Computed values

SrSiP2 [I-42d, No. 122] | DFT-r2SCAN | electric field gradient Vzz at Sr: 5.35 ×10²¹ V/m² | EFG asymmetry parameter η at the Sr site: 0.00 | unsigned quadrupole coupling constant (QCC) of Sr: 39.4 MHz | highest-frequency Sr NQR line: 6.57 MHz | electric field gradient Vzz at Si: 2.57 ×10²¹ V/m² | EFG asymmetry parameter η at the Si site: 0.00
Rb3MnSc3Te8 [R-3m, No. 166] | r2SCAN+rVV10 | V/N: 34.5 A^3/atom
TiAgB [R-3m, No. 166] | DFT-r2SCAN | ε′(633 nm): -9.4 | imaginary part of the dielectric constant at a wavelength of 633 nm: 14
PuOCl2 [Immm, No. 71] | DFT-HSE06 | calculated Eg: 2.09 eV
Cs3Y3ZrS8 [R-3m, No. 166] | r2SCAN+rVV10 | distance to the convex hull: 4 meV/atom | cohesive energy Ec: 5.18 eV/atom | density: 3.80 g/cm³
C12H15BrN2O2 [P2_1/m, No. 11] | r2SCAN+rVV10 | V/N: 8.6 A^3/atom
Pd12AuIn3 [P4/mmm, No. 123] | DFT-r2SCAN | shear modulus: 42.3 GPa | modulus of elasticity: 117 GPa | Poisson's ratio ν: 0.38 | density: 11.9 g/cm³ | bulk modulus B: 165 GPa | elastic anisotropy index Aᵁ: 2.3
Ti(PO4)F [C2/c, No. 15] | r2SCAN shifted to the HSE06 gap | n (λ = 589 nm, E at 58° to a): 1.80 | refractive index for 589 nm light polarised parallel to the b-axis: 1.98 | refractive index at 29° from [001] at a wavelength of 589 nm: 2.01